Computed values

Formula & Symmetry & Functional & Remark & Total magnetic moment per atom [μB per atom] \\
\hline
orthorhombic MgRh₃ & Imm2, No. 44 & r2SCAN & - & 0.00 \\
monoclinic NaGeClF₂ & P2₁/m, No. 11 & r2SCAN+rVV10 & - & 0.00 \\
tetragonal KAu₄Cd₂ & I4/mmm, No. 139 & r2SCAN & - & 0.00 \\
tetragonal CsHI₂ & I4/mcm, No. 140 & rev-vdW-DF2 & - & 0.00 \\
tetragonal CaH & P4/nmm, No. 129 & vdW-DF3-opt2 & - & 0.00 \\
triclinic Pr₂SiO₄(CN₂) & P1̄, No. 2 & r2SCAN+rVV10 & 4f moments left out & 0.00 \\
trigonal In₂GaSbSe₃ & P3m1, No. 156 & r2SCAN+rVV10 & - & 0.00 \\
PdPtP4 & P21/c & r2SCAN & - & 0.00 \\
orthorhombic MgNb₂O₄ & Pmma, No. 51 & r2SCAN & - & 0.00 \\
orthorhombic Li₂BeF₄ & Pnma, No. 62 & r2SCAN+rVV10 & - & 0.00 \\
tetragonal Rb₂MgCl₄ & I4/mmm, No. 139 & r2SCAN+rVV10 & - & 0.00 \\
D022 TiAl3 & I4/mmm & PBEsol & - & 0.00 \\